First-principles data

| compound | space group | system | lab value | functional | remark | result |
|---|---|---|---|---|---|---|
| monoclinic NbVO₅ | Cm | - | - | rSCAN | - | harmonic mean of the directional hole effective masses 2.052 m_e |
| monoclinic cadmium metastannate | C2/m | (100) biaxial strain, ε = +2.4% | - | DFT (PBEsol) | doubtful | harmonic mean of the directional hole effective masses 2.622 m_e |
| monoclinic zirconium(IV) bromide | P2/c | lattice parameters set to ZrCl₄ values | - | rev-vdW-DF2 | - | harmonic mean of the directional hole effective masses 0.668 m_e |
| GaB2N3 | Imm2 | - | - | DFT (PBEsol) | doubtful | harmonic mean of the directional hole effective masses 0.702 m_e |
| trigonal ordered Cs₀.₅K₀.₅Br | P3̄m1 | - | - | DFT (r2SCAN) | - | harmonic mean of the directional hole effective masses 1.583 m_e |
| hexagonal zinc(II) sulfide | P6₃mc | (0001) biaxial strain, ε = +3% | unstrained ZnS (phase not stated): hole mass = 0.58 m_e (300 K, zincblende and wurtzite not distinguished) | DFT (PBEsol) | - | harmonic mean of the directional hole effective masses 0.372 m_e; total energy per atom referenced to zero strain 15.43 meV/atom; avg. in-plane stress (+ = tension) 4.347 GPa |
| rhombohedral Ca₃BN₂Br₃ | R32 | +3% equibiaxial strain in (0001), other strain components zero | - | DFT (r2SCAN) | doubtful | harmonic mean of the directional hole effective masses 4.173 m_e |
| tetragonal BaCaW₂O₈ | I4̄ | 10 GPa | - | DFT (r2SCAN) | - | harmonic mean of the directional hole effective masses 1.765 m_e |